compound, case, theory, remark, "E_f per adsorbate at 11.6 nm⁻² (average, referenced to Cl2(g)) [eV]"
Cl-covered Ni2Al3(10-11) surface with Al termination (atomic Cl adlayer), 1.21 nm² surface supercell, RPBE//rev-vdW-DF2, not checked against measurements; the surface itself rearranges, -1.65